Computed values

Task: estimate the r2SCAN result for the nitrogen dangling bond with two N–Si back bonds near the interface between SiO2 and Si3N4 (0.4 Å into the a-Si3N4 from interface 1) (remark: one site in one model; the glass itself may hold the carrier; the same calculation in HSE06 missed its lab check).
Answer: (0/-1) charge transition level above the VBM of amorphous Si3N4 0.25 eV